zinc blende BN, F_{N}, q = +2
functional: DFT (r2SCAN)
F off-centering distance d_off: 0.00 Å